Simulation summary

r2SCAN meta-GGA run on Ta2Cr3Ge (space group P63/mmc) finished: resistivity times mean free path along worst axis = 25.9 ×10⁻¹⁶ Ω m²
r2SCAN meta-GGA run on ZrTiB₄ (space group Immm) finished: resistivity times mean free path along worst axis = 25.0 ×10⁻¹⁶ Ω m²